First-principles data

formula  case  method  remark  ²⁹Si isotropic hf coupling (A_xx + A_yy + A_zz)/3 [MHz]  anisotropic HF interaction constant b for ²⁹Si (defined by A∥ = a + 2b) [MHz]
Si (silicon)  (F_i + Sn_Si) complex, charge 0, spin 1/2, about Cs symmetry, nucleus: Si with 3 Si at 2.33 to 2.34 Å and 1 Sn at 2.51 Å, 2.51 Å from the atom with the most spin, mean of 2 alike  PBEsol on HSE06 geometries  this charge is never the stable one; probably depends on the cell's size; the isotropic part lacks core polarization  -26.4  -2.44